DFT results

Compound  Symmetry  Case  Method  Remark  Result  measured
ordered Sn<sub>0.5</sub>Ge<sub>0.4375</sub>Si<sub>0.0625</sub>  #156  +1.5% biaxial strain in the (11-20) plane  DFT-PBEsol  -  density of states within about 0.4 eV of the Fermi level 0.169 states/eV per atom; energy relative to the unstrained cell 3.522 meV/atom; mean in-plane stress, positive in tension 1.446 GPa  -
Ba<sub>2</sub>Ir<sub>2</sub>Al<sub>7</sub>Tl  #10  -  DFT-HSE06  doubtful  density of states within about 0.4 eV of the Fermi level 0.260 states/eV per atom  -
Ag<sub>12</sub>Bi<sub>3</sub>Sn  #123  -  vdW-DF  -  density of states within about 0.4 eV of the Fermi level 0.349 states/eV per atom  -
ordered Al<sub>0.5</sub>In<sub>0.5</sub>Bi<sub>2</sub>Se<sub>4</sub>  #10  -  PBEsol+D3(BJ)  -  density of states within about 0.4 eV of the Fermi level 0.379 states/eV per atom  -
Ir<sub>4</sub>CuAuZn<sub>6</sub>  #12  C2/m order  DFT-HSE06  doubtful  density of states within about 0.4 eV of the Fermi level 0.171 states/eV per atom  -
Sc<sub>3</sub>Co<sub>2</sub>Ga  #123  no spin  DFT-PBEsol  -  density of states within about 0.4 eV of the Fermi level 0.625 states/eV per atom; energy relative to the ferromagnetic start 5.23 meV per Co atom  -
Y<sub>2</sub>BiS  #227  -  DFT-r2SCAN  -  density of states within about 0.4 eV of the Fermi level 0.348 states/eV per atom  -
Pt<sub>2</sub>Pd<sub>8</sub>MgInGe<sub>2</sub>  #139  +3.6% biaxial strain in the (001) plane, other dimensions held  BLYP  -  density of states within about 0.4 eV of the Fermi level 0.554 states/eV per atom  -
ordered Ge<sub>4</sub>BiAs<sub>0.5</sub>P<sub>1.5</sub>  #6  -  DFT-PBEsol  -  density of states within about 0.4 eV of the Fermi level 0.389 states/eV per atom  -
Ni<sub>5</sub>Si  #65  spins ferromagnetic  DFT-r2SCAN  -  density of states within about 0.4 eV of the Fermi level 0.818 states/eV per atom; spin polarisation near the Fermi level -44.81 %; largest spin moment on one atom 0.406 μB  -
Sc<sub>3</sub>As<sub>2</sub>Se  #12  Immm order  v2-sregTM  -  density of states within about 0.4 eV of the Fermi level 0.341 states/eV per atom  -
Hf<sub>3</sub>Fe  #62  -  LAK  -  density of states within about 0.4 eV of the Fermi level 0.962 states/eV per atom  -
ordered Mo<sub>0.5</sub>W<sub>0.5</sub>N  #187  at 20 GPa  r2SCAN-L  -  density of states within about 0.4 eV of the Fermi level 0.536 states/eV per atom  -
MgV<sub>2</sub>ZrO<sub>6</sub>  #146  spins alternating (0001) planes  DFT-PBEsol  -  density of states within about 0.4 eV of the Fermi level 0.695 states/eV per atom; spin polarisation near the Fermi level -1.75 %; largest spin moment on one atom 1.471 μB; energy relative to the ferromagnetic start 113.7 meV per V atom  -
Pd<sub>9</sub>AgBi<sub>2</sub>  #123  at 4 GPa  r2SCAN+SOC  -  density of states within about 0.4 eV of the Fermi level 0.598 states/eV per atom  -
MoSbO<sub>5</sub>  #15  at 4 GPa  optB88-vdW  -  density of states within about 0.4 eV of the Fermi level 0.152 states/eV per atom  -
Ti<sub>2</sub>TaMoS<sub>8</sub>  #25  -  rev-vdW-DF2  -  density of states within about 0.4 eV of the Fermi level 0.477 states/eV per atom  -
Ta2VSnSe8  P3m1  -3% uniaxial strain along [11-20]  BEEF-vdW  -  density of states within about 0.4 eV of the Fermi level 0.475 states/eV per atom; spin polarisation near the Fermi level 30.72 %; largest spin moment on one atom 1.297 μB  -
In<sub>5</sub>AlP<sub>3</sub>Sb<sub>3</sub>  #38  +2.4% uniaxial strain along [010]  DFT-r2SCAN  -  density of states within about 0.4 eV of the Fermi level 0.347 states/eV per atom; energy relative to the unstrained cell 4.676 meV/atom; uniaxial stress, positive in tension 2.516 GPa  -
VW<sub>3</sub>S<sub>4</sub>Te<sub>4</sub>  #6  -  SOGGA  -  density of states within about 0.4 eV of the Fermi level 0.324 states/eV per atom  -
HfTiCr4  Pmma  -4.5% uniaxial strain along [100], other dimensions held  DFT-HSE06  -  density of states within about 0.4 eV of the Fermi level 0.430 states/eV per atom; energy relative to the unstrained cell 30.40 meV/atom; uniaxial stress, positive in tension -16.06 GPa  -
ordered MoReS<sub>0.5</sub>Se<sub>3.5</sub>  #8  -1.6% uniaxial strain along [001]  r2SCAN+D3(BJ)  -  density of states within about 0.4 eV of the Fermi level 0.186 states/eV per atom; energy relative to the unstrained cell 2.464 meV/atom; uniaxial stress, positive in tension -2.475 GPa  -
AgAuGa2S8  P-1  -  DFT-r2SCAN  -  density of states within about 0.4 eV of the Fermi level 0.350 states/eV per atom  -
ScGe<sub>3</sub>BiTe<sub>6</sub>  #160  at 2 GPa  v2-sregTM  doubtful: the average over energy may be far from the value at the Fermi level itself, and can even change the other way  density of states within about 0.4 eV of the Fermi level 0.303 states/eV per atom  -
B2 FeCo  #221  -  WC  -  density of states within about 0.4 eV of the Fermi level 0.870 states/eV per atom; spin polarisation near the Fermi level -64.23 %; largest spin moment on one atom 2.786 μB  ordered moment = 3 μB (CuZn type, for Fe, ordered state)
NbNi<sub>3</sub>  #166  -  DFT-r2SCAN  -  density of states within about 0.4 eV of the Fermi level 0.785 states/eV per atom; energy relative to the P21/m structure 41.36 meV/atom  -
BaSrPdAg<sub>3</sub>Ga<sub>4</sub>  #24  -  r2SCAN+D3(BJ)-ATM  -  density of states within about 0.4 eV of the Fermi level 0.506 states/eV per atom  -
PbMn<sub>2</sub>N<sub>3</sub>  #63  -  DFT-PBEsol  -  density of states within about 0.4 eV of the Fermi level 0.584 states/eV per atom  -
SnGe8C7  P3m1  -  DFT-r2SCAN  -  density of states within about 0.4 eV of the Fermi level 0.192 states/eV per atom  -
InBNSb  #156  -  DFT (LDA)  -  density of states within about 0.4 eV of the Fermi level 0.166 states/eV per atom  -
PuTl<sub>3</sub>  #221  +3% biaxial strain in the (111) plane  DFT (LDA)  -  density of states within about 0.4 eV of the Fermi level 1.833 states/eV per atom; largest spin moment on one atom 5.284 μB; energy relative to the unstrained cell 16.21 meV/atom; mean in-plane stress, positive in tension 3.219 GPa  -
TaNb<sub>2</sub>Co<sub>8</sub>Al  #160  -0.5% uniaxial strain along [0001]  DFT-PBEsol  -  density of states within about 0.4 eV of the Fermi level 1.328 states/eV per atom; largest spin moment on one atom 0.001 μB; energy relative to the unstrained cell 0.330 meV/atom; uniaxial stress, positive in tension -1.698 GPa  -